TiN(111), with a full layer of NH in the places of the next N, reaction N-H* + Hf(OtBu)4 → N-Hf(OtBu)3* + tBuOH (Hf(OtBu)4 = tetrakis(tert-butoxo)hafnium), 1.47 nm² cell by r²SCAN+rVV10 (remark: not checked against measurements; the gaseous product is hardly bound there) -> reaction energy before product desorption, relative to the separated reactants -0.68 eV
clean (111) facet of Cu, reaction HfCp2Me2 → Hf(C5H5)2Me* + Me* (HfCp2Me2 = bis(cyclopentadienyl)dimethylhafnium) at a full inhibitor layer of 3-hexyne (bound by hexyne → C6H9* + ½ H2; 2.7 per nm²), 1.48 nm² cell by r²SCAN+rVV10 (remark: not checked against measurements; a product has no bond to the surface, and might desorb; the inhibitors move aside, over an unknown barrier) -> reaction energy before product desorption, relative to the separated reactants 0.82 eV
OH-terminated amorphous HfO₂ (6.7 OH nm⁻²), reaction O-H* + MoOCl4 → O-MoOCl3* + HCl, 1.19 nm² cell by ωB97M-V//r²SCAN+rVV10 (remark: not checked against measurements; one patch of a glass that a learned potential made) -> energy of the separated products relative to the separated reactants -1.73 eV
clean (0001) facet of Ru, reaction C3H4F3S* → C3H4F3* + S* at a full inhibitor layer of CF3C2H4SH (bound by CF3C2H4SH → C3H4SF3* + ½ H2; 5.7 per nm²), 1.57 nm² cell by optB88-vdW//r²SCAN+rVV10 (remark: r2SCAN+rVV10 missed its lab check on layers' densities and losses; the products may lie far above their lowest places) -> reaction energy before product desorption 0.33 eV
amorphous SiO2 with 4.1 OH per nm², reaction [C2H3O2]* + CoCp(CO)2 → [C2H3O2]Co(C5H5)(CO)* + CO (CoCp(CO)2 = dicarbonyl(cyclopentadienyl)cobalt) at a full inhibitor layer of acetic acid (bound by AcOH + OH* → C2H3O2* + H2O; 3.4 per nm²), less one molecule per cell,, 1.45 nm² cell by rev-vdW-DF2//r²SCAN+rVV10 (remark: not checked against measurements; one patch of a glass that a learned potential made; the slab has a lower form) -> reaction energy before product desorption, relative to the separated reactants 1.03 eV